Computed values

Compound, Symmetry, System, Theory, Remark, Mean atomic volume [Å³ per atom]
Cu-Ag-Sn compound CuAgSn, "R3̄m, No. 166", -, PET-MAD-S 1.6 (machine-learned potential), -, 19.3
Si₆CSn₂Ge₃, "C2, No. 5", ε_biax = -1.6% in the (001) plane, DFT (PBEsol), -, 20.0
wolframite-type ScNbO4, P2/c, -, DFT (PBEsol), -, 11.5
ordered Mo₀.₂₅W₀.₇₅Se₂, "P6̄m2, No. 187", -, r2SCAN+rVV10, -, 22.6
Hg₃Zn₃Se₃STe₂, "Cm, No. 8", -, DFT (PBEsol), -, 26.7
Hf₃TiC₂N₂, "P6̄m2, No. 187", -, r2SCAN meta-GGA, -, 11.6
CuGa4AlTe8, P-42m, -, r2SCAN+rVV10+SOC, -, 29.8
ZrTiCl₅F, "I4mm, No. 107", -, r2SCAN meta-GGA, not the ground state, 27.7
Cs2AcLaSe2S2, P2/m, -, r2SCAN meta-GGA, -, 36.0
Ba₂NiZnAs₂ (barium nickel zinc arsenide), "P6̄m2, No. 187", -, r2SCAN meta-GGA, -, 25.4
Ti-Nb-Mo-Ga compound TiNbMoGa, "Cmm2, No. 35", -, PET-OMAD-S (machine-learned potential), -, 15.8
Sn₄SSeTe₂, "R3̄m, No. 166", pressure: 1.5 GPa, PET-MAD-S 1.6 (machine-learned potential), -, 28.2
ZrZnSi, P-6m2, -, DFT-LDA, -, 15.9
Rb₃NaCuI₅ (rubidium sodium copper iodide), "Imm2, No. 44", -, HSE06 hybrid DFT, -, 40.5
ZrNbCSn, "P3̄m1, No. 164", -, HSE06 hybrid DFT, -, 16.7
NaSr₂AcTe₄ (sodium strontium actinium telluride), "P2/m, No. 10", -, MACE-MPA-0 (machine-learned potential), -, 37.6